Computed values

According to r²SCAN+rVV10, the reaction O-H* + Ru(EtCp)2 → O-Ru(EtCp)* + EtCpH (Ru(EtCp)2 = bis(ethylcyclopentadienyl)ruthenium) at a full inhibitor layer of butylphosphonic acid (bound by BuPO3H2 + OH* → PC4H10O3* + H2O; 3.4 per nm²) on amorphous SiO2 with 4.1 OH per nm² (1.45 nm² cell) (remark: not checked against measurements; from a constrained structure, not a true saddle; one patch of a glass that a learned potential made; the slab has a lower form) has a transition-state energy relative to the separated reactants of 6.93 eV and an Ea from the adsorbed state of 7.81 eV.

At the optB88-vdW//r²SCAN+rVV10 level, the reaction HfCp(NMe2)3 → C11H22HfN3* + H* (by C-H scission; HfCp(NMe2)3 = (cyclopentadienyl)tris(dimethylamido)hafnium) at a full inhibitor layer of methanesulfonic acid (bound by MeSO3H → CH3SO3* + ½ H2; 5.7 per nm²), less one molecule per cell, on bare Ru(0001) surface (supercell area of 1.57 nm²) (remark: not checked against measurements; the inhibitors move aside, over an unknown barrier) shows a transition-state energy relative to the separated reactants of 0.18 eV, an Ea from the adsorbed state of 1.05 eV and a shift of the transition-state energy by the inhibitor, inhibited less uninhibited surface, each at its best site of 2.36 eV.

At the HSE06-D3(BJ)//r²SCAN+rVV10 level, the reaction N-H* + WOCl4 → N-WCl4(OH)* on amorphous Si3N4 with 4.3 NH2 and 4.3 NH per nm² (1.16 nm² cell) (remark: r2SCAN+rVV10 missed its lab check on barriers; its edge-sharing tetrahedra may be unusually reactive; one patch of a glass that a learned potential made; other bonds change too; the slab has a lower form) shows a transition-state energy relative to the separated reactants of -0.98 eV.

At the optB88-vdW//r²SCAN+rVV10 level, the reaction HfI4 → HfI3* + I* at a full inhibitor layer of butylphosphonic acid (bound by BuPO3H2 → PC4H10O3* + ½ H2; 5.4 per nm²) on bare W(110) surface (supercell area of 1.48 nm²) (remark: not checked against measurements; from a constrained structure, not a true saddle) shows a transition-state energy relative to the separated reactants of 7.88 eV, an Ea from the adsorbed state of 8.66 eV and a shift of the transition-state energy by the inhibitor, inhibited less uninhibited surface, each at its best site of 12.35 eV.